Computed values

[optB88-vdW//rev-vdW-DF2] reaction Mo(PhEt)2(g) + 8 N2H4(g) → Mo(s) + 16 HCN(g) + 18 H2(g), PhEt: ethylbenzene (remark: this method missed its lab check, putting depositions too far uphill): electronic reaction energy ΔEr = 18.22 eV, reaction free energy at 200 °C with each gas at 1 bar = -3.75 eV, reaction free energy at 300 °C with each gas at 1 bar = -7.29 eV, reaction free energy at 400 °C with each gas at 1 bar = -10.87 eV
[transition-state theory on ωB97M-V//r²SCAN+rVV10] a-Ta2O5 (4.7 OH/nm²), tetrakis(dimethylamido)hafnium adsorbed on a full inhibitor layer of ethanol (bound by EtOH + OH* → C2H5O* + H2O; 4.7 per nm²), 1.27 nm² surface unit cell (remark: not checked against measurements; one patch of a glass that a learned potential made; the slab has a lower form; with estimated vibrations): Arrhenius E_des for intact molecular desorption at 250 °C = 1.44 eV, log10 of the molecular desorption rate constant in s⁻¹ at 150 °C = 6.6, log10 of the molecular desorption rate constant in s⁻¹ at 250 °C = 9.9, log10 of the molecular desorption rate constant in s⁻¹ at 350 °C = 12.1
[PBE0-D3(BJ)] gaseous Ru(dmbd)(CO)3, dmbd: 2,3-dimethylbutadiene: molecular dipole = 3.04 D, orbital energy of the HOMO = -6.58 eV, theoretical HOMO/LUMO gap, ΔEH-L = 5.87 eV, E_ZPE = 445.9 kJ/mol, S° at T = 298 K = 492 J/(mol K), harmonic ν̃ of the most intense IR band = 2097 cm-1
[rev-vdW-DF2] atomic B on the Al(111) surface, 2.0 B atoms/nm², most stable site (remark: a whole plane shifted sideways, so it may depend on the slab's size): maximum host-atom displacement = 0.92 Å, E_strain(host) = 0.90 eV